With RPBE + harmonic transition-state theory on rescaled r2SCAN geometries and vibrations, we obtain for B migration by the interstitial mechanism in Mo2C (Pbcn) (in the fastest direction, along [001]) (remark: not checked against measurements; one saddle of the network is mostly a move of host atoms, with an assumed prefactor; most of the impurity would be trapped at vacancies, so a measured diffusivity would be lower) a log10 of the diffusion coefficient in m²/s at 100 °C of -34.7, a log10 of the diffusion coefficient in m²/s at 400 °C of -21.8, a log10 of the diffusion coefficient in m²/s at 800 °C of -15.9, an activation energy for diffusion from the Arrhenius slope at 400 °C of 2.13 eV and a base-10 logarithm of the Arrhenius prefactor for diffusion in m²/s at 400 °C of -5.9. Calculations on the band of the bend of OH bonded to Si (the 2nd highest in wavenumber of 3 such; one mode per cell) at the reacting site before the step Mg-O-H* + HfCl4 → Mg-O-HfCl3* + HCl (earlier: MgCp2 binds at O-H and loses Cp as CpH, then H2O replaces the grafted group's Cp with OH, releasing CpH) on α-cristobalite SiO2(101) with 4.9 single silanols per nm² (1.6 nm² cell) with DFT-PBEsol (remark: not checked against measurements; other bonds also changed, which the equation doesn't show; rough, from few k-points) yield an IIR per cell (in-plane, x + y) of 90 km/mol. With r2SCAN+rVV10, we obtain for Ag(111) + 13.9 Br/nm² (adsorbed on the bare surface) (surface unit cell of 0.86 nm²) (remark: a rebuilt layer, which a real surface needn't reach) a mean QTAIM (Bader) atomic charge of added Br bonded to 3 Ag of -0.45 e and a d(Br-Ag), mean for added Br bonded to 3 Ag of 2.669 angstrom. Calculations on the gas-phase ligand-exchange reaction TiI4 + Ga(CH3)3 → Ti(CH3)I3 + Ga(CH3)2I with ωB97M-V//ωB97X-D3(BJ) (remark: not checked against measurements) yield a 298 K enthalpy of the transition structure for elementary step 2 of 2 on the singlet PES relative to infinitely separated reactants of 6.5 kJ/mol. Calculations on an ordered monolayer of the carboxylic acid C13H26O2 (R-COOH → RCOO* + H*, R = dodecyl, H* on a surface anion) on bare tetragonal SrTiO3(001), SrO-ended with BEEF-vdW on rev-vdW-DF2 geometries (remark: this kind of calculation missed its lab check; at one density or more, includes a rearrangement of the surface) yield an energetically most favourable coverage on a per-molecule basis, of 3.3 and 4.95 of 3.30 molecules/nm². With ωB97X-D3(BJ), we obtain for gaseous NbF5(SMe2) (name: (dimethyl sulfide)pentafluoroniobium) a minimum Nb–F distance between central atom and ligand of 1.844 angstrom, a longest Nb–F distance from the central atom to a ligand of 1.885 angstrom, a Nb–S distance of 2.690 angstrom, a smallest ∠(F–Nb–F) of 88 °, a maximum F-Nb-F angle of 164 ° and a smallest fluorine–niobium–sulfur angle of 80 °. With RPBE//r2SCAN+rVV10, we obtain for the reaction GeH3* → GeH2* + H* (decomposition of an adsorbed fragment; the group's H moves to a surface Si atom that is two bonds from its site, and its Ge atom bonds to a surface Si atom that is bonded to its site) at two neighbouring rebonded atoms at a step's foot (Si-GeH3 and Si-H) on stepped Si(001)-(2×1) (rebonded SB steps, otherwise clean) (surface cell area 4.73 nm²) (remark: not checked against measurements; a bare dimer is flat rather than buckled in some state; its electronic state is in doubt; the steps were kept buckled, though a level form with spins is lower in some methods) a reaction energy (ΔE_rxn) of -0.47 eV. Calculations on ZrO2:Ti (Pca2₁, Ti on 12.5% of cation sites) (in-plane lattice fixed to the polar phase's (111) plane at -2% biaxial strain, most stable orientation of this phase, one Zr28Ti4O64 special quasirandom structure) with DFT (r2SCAN) (remark: not checked against measurements) yield an energy difference from the polar Pca2_1 film, E − E_film(Pca2_1) of -0.5 meV per formula unit. Calculations on Ru(acac)2 adsorbed on Al/Ru-terminated RuAl(110) (acac: acetylacetonate) with rev-vdW-DF2 yield a net QTAIM charge on the adsorbate of -1.73 e, a ΔΦ_ads at an area of 1.77 nm² per adsorbate of -0.89 eV and a highest-frequency harmonic mode of the adsorbate of 3055 cm-1. Calculations on gaseous Rh(NMe2)2 (name: bis(dimethylamido)rhodium) with G0W0@ωB97X-D3(BJ)//ωB97X-D3(BJ) (remark: not checked against measurements) yield a binding energy of occupied level 13 counted down from the HOMO, degenerate levels counted once of 13.0 eV, a binding energy of occupied level 14 counted down from the HOMO, degenerate levels counted once of 13.7 eV, a binding energy of occupied level 15 counted down from the HOMO, degenerate levels counted once of 14.9 eV, a binding energy of occupied level 16 counted down from the HOMO, degenerate levels counted once of 15.3 eV, a binding energy of occupied level 17 counted down from the HOMO, degenerate levels counted once of 15.4 eV and a binding energy of occupied level 18 counted down from the HOMO, degenerate levels counted once of 15.9 eV. With DFT (r2SCAN), we obtain for an O atom (bonded to 3 In and 1 Zn; 3.55 Å from the defect) at an O vacancy (charge +2; the missing O was bonded to 3 In and 1 Zn; nearest metals Zn at 1.8 Å, In at 2.5 Å, In at 2.7 Å, In at 2.7 Å and Zn at 3.0 Å) in amorphous InZnO_x (In/Zn = 1/1) (remark: not checked against measurements; a learned potential made the glass; includes a lasting rearrangement of the glass; without the cell's charged background, about 0.2 eV higher per unit of positive charge; with the core hole its sign may differ) an O 1s BE shift (initial state only) vs. mean O BE of the defect-free film of 0.45 eV and an initial-state chemical shift of the O 1s XPS binding energy from the same atom's defect-free value of 0.12 eV. Calculations on C on O's site next to a vacancy of O in HfO2 (Pca21) (charge -2, at a 4-fold site of O, C1 symmetry, local vibrational mode: the only one) with DFT (r2SCAN) (remark: its lab check passed, but had no case like this; may lie within the host's longitudinal optical band) yield a vibrational frequency in the harmonic approximation of 833 cm-1 and a harmonic frequency with ¹³C substituted for ¹²C at the defect C atom of 808 cm-1. Calculations on one Ne atom in amorphous Ta2O5 (at one cell's lowest site, centred 2.38 Å from the nearest atom of the undisturbed glass, closest contact Ne to O 2.49 Å) with r2SCAN on r2SCAN+rVV10 geometries (remark: not checked against measurements; a learned potential made the glass) yield an incorporation energy E_inc (free-gas reference, negative means bound) of 0.15 eV. Calculations on an In atom (neighbours O at 2.15, 2.18, 2.20, 2.21, 2.38 and 2.40 Å; nearest metal Ga at 3.11 Å; 4.97 Å from the defect) at an O vacancy with one H 2.6 Å away (charge 0; as H on metal; the missing O was bonded to 2 In and 1 Ga; the metals nearest to the vacant site are Ga at 1.9 Å, In at 2.3 Å, In at 2.3 Å, Ga at 3.0 Å and In at 3.4 Å) in amorphous InGaO_x (In/Ga = 3/1) with DFT (r2SCAN) (remark: not checked against measurements; a learned potential made the glass; this method's Ga and In couplings were 30 to 70% too small in two measured radicals; the isotropic part lacks core polarization; this form is never the stable one in HSE06) yield an A_iso(¹¹⁵In) of 45.3 MHz, a ¹¹⁵In A-tensor principal value (smallest by absolute value) of 44.1 MHz, a ¹¹⁵In A-tensor principal value (middle by absolute value) of 44.8 MHz and a strongest principal hyperfine coupling to the indium-115 nucleus of 47.0 MHz. Calculations on Si replacing Y in cubic Y2O3 (Ia-3) (charge +2, spin 1/2, on the Y site with 6 O at a mean 2.28 Å, about C1 symmetry, nucleus: Y with 6 O at 2.21 to 2.48 Å, 2.23 Å from the atom with the most spin) with hybrid DFT (HSE06) (remark: the isotropic part lacks core polarization) yield a ⁸⁹Y isotropic hyperfine coupling constant of 8.55 MHz and an anisotropic ⁸⁹Y hyperfine parameter b (A∥ = a + 2b) of 0.18 MHz. Calculations on the reaction Al(CH3)3* → Al(CH3)2* + CH3* on Al/Ni-terminated NiAl(110) precovered with 1.2 dmap per nm² (1.64 nm² cell, dmap: 1-dimethylamino-2-propoxide) with harmonic transition-state theory on optB88-vdW//rev-vdW-DF2 (remark: the same calculation in rev-vdW-DF2 missed its lab check on clean surfaces' barriers; counts from the reactant's rearranged layer; the top may be too high, as its layer is in a higher form than the reactant's; the search may have missed a lower arrangement of the layer; may be too fast, as any rise to the separated fragments isn't counted) yield a log10 of the probability of reaction per impinging gas molecule at 300 °C, provided the layer does not block it of -0.2. Calculations on an O atom (bonded to 2 In and 2 Zn; 3.24 Å from the defect) at an O vacancy (charge 0; the missing O was bonded to 3 In; nearest metals In at 1.9 Å, In at 2.0 Å, In at 2.5 Å, Zn at 3.0 Å and Zn at 3.1 Å) in amorphous In-Zn oxide (In:Zn = 2:1) with DFT (r2SCAN) (remark: such values missed their lab check; a learned potential made the glass) yield a ¹⁷O quadrupole coupling constant (C_Q) of -2.74 MHz and an EFG tensor asymmetry of 0.57. With RPBE on r2SCAN geometries, we obtain for Ir replacing Si in orthorhombic RhSi (Pnma) (chemical potentials bounded by the elemental phases or spontaneous vacancy formation, competing compounds not considered) (remark: not checked against measurements; may not be converged with the cell's size) a solution energy of Ir under Rh-rich conditions, relative to bulk Ir of 1.89 eV and a solution energy of Ir under Si-rich conditions, relative to bulk Ir of 3.47 eV. Calculations on a single hafnium atom on the (110) face of aluminum with RPBE (remark: the same calculation in r2SCAN+rVV10 missed its lab check on barriers; the adatom is metastable, as it's lower once it enters or rearranges the surface; it may sink or react before it hops) yield a lowest-barrier direction's hop activation energy of 1.886 eV. With r2SCAN with HSE06 band edges, we obtain for interstitial N in Zn4SeS3 (P-43m) (an ordered alloy) (remark: a lower state may be missing) a highest thermodynamically stable charge state of 1 e and a lowest stable defect charge state of -1 e. With binary-encounter-Bethe (BEB) theory on G0W0 levels//ωB97X-D3(BJ), we obtain for gaseous SnF4(C2H4) (name: (ethylene)tetrafluorotin) (remark: not checked against measurements) an E(σ_max) for electron-impact ionization of 98 eV. With DFT (r2SCAN), we obtain for an In atom (bonded to 5 O; to 6 O without the defect; 2.26 Å from the defect) at an O vacancy (charge +2; the missing O was bonded to 1 In and 3 Zn; nearest metals Zn at 2.2 Å, In at 2.3 Å, Zn at 2.3 Å, Zn at 2.5 Å and Zn at 3.3 Å) in amorphous InZnO_x (In/Zn = 1/5) (remark: not checked against measurements; a learned potential made the glass; without the cell's charged background, about 0.2 eV higher per unit of positive charge; with the core hole its sign may differ) an In 1s BE shift (initial state only) vs. mean In BE of the defect-free film of 0.40 eV and an initial-state chemical shift of the In 1s XPS binding energy from the same atom's defect-free value of 0.64 eV. Calculations on the gas-phase addition Mo((CH3)3CN)2Cl2 + N2H4 → Mo((CH3)3CNH)((CH3)3CN)(NH2NH)Cl2 with transition-state theory with Eckart tunneling on r2SCAN-D4//ωB97X-D3(BJ) (ωB97X-V for some structures) (remark: not checked against measurements; may be far slower at low pressure) yield a log10 rate constant (cm3 molecule-1 s-1, 100 °C, high-P limit) of -21.1, a log10 rate constant (cm3 molecule-1 s-1, 200 °C, high-P limit) of -20.1, a log10 rate constant (cm3 molecule-1 s-1, 300 °C, high-P limit) of -19.3 and a log10 rate constant (cm3 molecule-1 s-1, 400 °C, high-P limit) of -18.7. With binary-encounter-Bethe (BEB) theory on Hartree-Fock orbitals with an ωB97M-V threshold, we obtain for gaseous As(OEt)3 (name: triethoxyarsine) (remark: this method missed its lab check) a total electron-impact ionization cross section at the peak of 23.1 Å².